Simulation summary

We ran HSE06 on a (010) slab of Cd4ZnSe2Te3 (space group Imm2, orthorhombic) (film thickness 8.8 Å) and found that its CBM depth below vacuum is 3.77 eV. When a two-dimensional crystal of GeAs2Te4 (space group R-3m, rhombohedral) (2 monolayers) is calculated with TASK, the CBM depth below vacuum is 3.97 eV.